First-principles data

Crystal; Space group; Theory; Result
monoclinic zirconium chromium zinc carbide Zr2Cr4Zn3C3; C2/c; DFT-r2SCAN; "average Zr Bader charge 1.71 e; average Cr Bader charge 0.88 e; average Zn Bader charge -0.60 e; average C Bader charge -1.72 e"
Tl3AlCl6; Cmc21; r2SCAN+rVV10; "average Tl Bader charge 0.74 e; average Al Bader charge 2.46 e; average Cl Bader charge -0.78 e"
tetragonal intermetallic Sr5Pd3; I4/mcm; DFT-r2SCAN; "average Sr Bader charge 1.16 e; average Pd Bader charge -1.91 e"
Mg4HfIn5; P4/mmm; DFT-r2SCAN; "average Mg Bader charge 1.43 e; average Hf Bader charge 0.77 e; average In Bader charge -1.30 e"
trigonal rubidium sodium molybdenum fluoride RbNaMoF6; P-31c; r2SCAN+U; "average Rb Bader charge 0.94 e; average Na Bader charge 0.91 e; average Mo Bader charge 2.62 e; average F Bader charge -0.74 e"
YZrIn2; Pmmm; DFT-r2SCAN; "average Y Bader charge 1.30 e; average Zr Bader charge 0.87 e; average In Bader charge -1.08 e"
orthorhombic intermetallic La5In2Sn2; Cmce; DFT-r2SCAN; "average La Bader charge 1.28 e; average In Bader charge -1.58 e; average Sn Bader charge -1.62 e"
monoclinic Sr2GeO4 (strontium orthogermanate); P21/m; DFT-r2SCAN; "average Sr Bader charge 1.63 e; average Ge Bader charge 2.34 e; average O Bader charge -1.40 e"
cubic lithium indium chloride LiIn3Cl6; Fm-3m; r2SCAN+rVV10; "average Li Bader charge 0.91 e; average In Bader charge 1.15 e; average Cl Bader charge -0.73 e"
orthorhombic yttrium copper oxide YCuO3; Pnma; DFT-r2SCAN; "average Y Bader charge 2.26 e; average Cu Bader charge 1.29 e; average O Bader charge -1.18 e"
monoclinic BrCl2HK4; P2/m; r2SCAN+rVV10; "average K Bader charge 0.83 e; average H Bader charge -0.80 e; average Br Bader charge -0.83 e; average Cl Bader charge -0.85 e"
Mn2Ga4O9; C2/c; r2SCAN+U; "average Mn Bader charge 1.84 e; average Ga Bader charge 2.00 e; average O Bader charge -1.30 e"